Q: What does r²SCAN+rVV10 with HSE06 band edges give for Im-3m Nb(110) on P2/c ScTaO4(010) (remark: this method failed a lab check: a barrier's change between two metals on one substrate)?
A: The n-SBH is 1.29 eV and the p-SBH is 4.51 eV.

Task: estimate the r²SCAN+rVV10 with HSE06 band edges result for P41212 TeO2(101) on Fmmm Cs2P3(001).
Answer: valence band offset E_v(TeO2) − E_v(Cs2P3) -3.50 eV and conduction band offset E_c(TeO2) − E_c(Cs2P3) -0.76 eV

Q: What does r²SCAN+rVV10 give for P63mc BeO(10-10) on P4mm PbTiO3(210)?
A: The shortest distance across the interface is 1.59 Å and the interface dipole is 0.23 eV.

Q: What does r²SCAN+rVV10 give for Fm-3m ThGe(100) on I-42d AgInSe2(110)?
A: The shortest distance across the interface is 2.51 Å and the interface dipole is -0.94 eV.

Task: estimate the r²SCAN+rVV10 result for B(01-12) with a Mo(100) overlayer (remark: this method failed a lab check: work of separation).
Answer: interface separation energy 4.87 J/m2

Q: What does r²SCAN give for the interface of Al0.25Ga0.75As on GaAs(001)?
A: The valence band offset E_v(Al0.25Ga0.75As) − E_v(GaAs) is -0.13 eV and the conduction band offset E_c(Al0.25Ga0.75As) − E_c(GaAs) is 0.21 eV.

Q: What does r²SCAN+rVV10 give for InGaSb2(100) [zincblende (110)] with a LuNiSb(110) overlayer?
A: The interface separation energy is 1.89 J/m2, the shortest distance across the interface is 2.61 Å and the interface dipole is -0.34 eV.

Task: estimate the r²SCAN+rVV10 result for Hf(0001)/Hf-terminated HfB2(0001).
Answer: work of interfacial separation per unit area 4.20 J/m2, W_adh (upper limit 2 × metal surface energy) 4.20 J/m2, wetting angle θ 20 ° and interface distance d_int 2.72 Å

Q: What does a dielectric-dependent hybrid + SOC give for β-AlGaO3/β-Al0.5In0.25Ga1.25O3 on β-Al0.5Ga1.5O3(001) (remark: this method failed a lab check: barrier for holes)?
A: The valence band offset E_v(β-AlGaO3) − E_v(β-Al0.5In0.25Ga1.25O3) is -0.194 eV.

Task: estimate the r²SCAN+rVV10 with HSE06 band edges result for P-3m1 ZrS2(0001) on Pnma CuSbS2(001).
Answer: valence band offset E_v(ZrS2) − E_v(CuSbS2) -0.54 eV and conduction band offset E_c(ZrS2) − E_c(CuSbS2) -0.51 eV

Task: estimate the r²SCAN result for Ga2AsSb(001) covered by V2Ga5.
Answer: specific interface energy γ_i 0.92 J/m2

Q: What does r²SCAN+rVV10 with HSE06 band edges give for the TiC(100)/BaF2(111) interface (remark: this method failed a lab check: a barrier's change between two metals on one substrate)?
A: The n-SBH is 2.92 eV and the p-SBH is 5.91 eV.

Task: estimate the r²SCAN+rVV10 result for V2C(010) with a NiSi2(111) overlayer.
Answer: interface separation energy 3.90 J/m2, shortest distance across the interface 1.86 Å and junction contact potential 1.10 eV

Q: What does HSE give for interfacial carbon impurity on silicon lattice sites, Pt2Si(001) on Si(001) (1.69·10¹⁴ at./cm²) (remark: another sort of site lies lower; a lone dopant may differ; an idealized interface; the same calculation in r2SCAN failed its lab check)?
A: The n-type Schottky barrier Φ_Bn is 0.38 eV and the p-type Schottky barrier height is 0.77 eV.

Q: What does r²SCAN give for the Y0.9Be0.1O1.45/GaN interface (remark: a learned potential made the glass)?
A: The dielectric film density is 4.859 g/cm3 and the electronic contribution to the insulator's dielectric constant is 3.717.

Task: estimate the r²SCAN result for Zn3Ni on HfO2 (remark: a learned potential made the glass).
Answer: work function of the metal surface exposed by separating the interface 4.108 eV and unrelaxed interfacial separation energy per unit area 1.029 J/m2